ωB97M-V/SMD//B3LYP-D4 with no outer waters predicts that the aqueous [Co(CN)(H2O)5]⁺ ion (octahedral, quartet, ligand bound by 1 C; ligand, in any protonation state: cyanide) has an IAO partial charge of Co of 1.39 e, a q_IAO(CN ligand) of -0.81 e, an average IAO charge per water ligand of 0.08 e, a net atomic charge of the most positive H from IAO population analysis of 0.434 e and a Co atomic spin density of 2.79.
HSE06-D3(BJ)//r²SCAN+rVV10 gives the reaction SiH3Me → SiH2Me* + H* (SiH3Me = methylsilane) on Si0.5Ge0.5(100)-(2×1) with the dangling bond of each dimer atom saturated by one Cl (1.22 nm² of surface per supercell) (remark: not checked against measurements; one random arrangement of the alloy) an adsorbed-product state energy with respect to the isolated reactants of 0.22 eV.